Calculations on C₅Si₃ [P3m1, #156] with GFN1-xTB (tight binding) yield a mixing energy relative to C and Si in the P63/mmc structure of 519.4 meV/atom.